{"compound": "ordered Ta0.5Nb0.5P", "space_group": "Pmm2, #25", "system": "+0.75% equibiaxial strain in (010)", "method": "r²SCAN", "density of states N(E) averaged over approximately EF ± 0.2 eV [states/eV per atom]": 0.100, "strain energy Es [meV per atom]": 1.899, "average in-plane stress (σxx + σyy)/2 (tensile > 0) [GPa]": 2.547}